Mg2PtO4 [Imma] was studied in HSE06, where its calculated lowest direct bandgap equals 2.91 eV and its calculated band gap with SOC equals 2.98 eV.
Within HSE06, AlInSeS2 [P6_1] is found to have a calculated lowest direct bandgap of 2.99 eV, a calculated band gap with SOC of 2.91 eV, a ρ of 3.80 g/cc and a decomposition energy ΔEd (compound minus competing phases) of 22 meV/atom.
Within HSE06, CoCaBaN2 [C2/m] is found to have a calculated lowest direct bandgap of 1.62 eV and a calculated band gap with SOC of 1.61 eV.
Within r²SCANh, BiAlCdTe [R3m] is found to have a calculated lowest direct bandgap of 0.80 eV, a ρ of 5.94 g/cc and a decomposition energy ΔEd (compound minus competing phases) of 4 meV/atom.
Zn2MgP2 [P-3m1] was studied in HSE06, where its calculated lowest direct bandgap equals 2.03 eV, its ρ equals 4.12 g/cc and its decomposition energy ΔEd (compound minus competing phases) equals -25 meV/atom.
Ti8O13 [R-3] was studied in r²SCANh, where its calculated lowest direct bandgap equals 0.79 eV, its ρ equals 4.11 g/cc and its decomposition energy ΔEd (compound minus competing phases) equals 61 meV/atom.
Rb2ZnSnTe4 [I-42m] was studied in HSE06, where its calculated lowest direct bandgap equals 1.81 eV.
Measurements on Ta2Bi2SrO9 (Cmc21) find a band gap of 3.94 eV (photoconductivity). tetragonal Ta2Bi2SrO9 was studied in HSE06, where its calculated lowest direct bandgap equals 4.18 eV and its calculated band gap with SOC equals 3.29 eV.